Computed values

Compound	Symmetry	Case	Functional	Average distance from the dopant site to its nearest neighbor [angstrom]	Relative change in volume per atom [%]
tetragonal barium peroxide	No. 139	Cl(O), 6.25% Cl substitution	PBE	3.082	18.67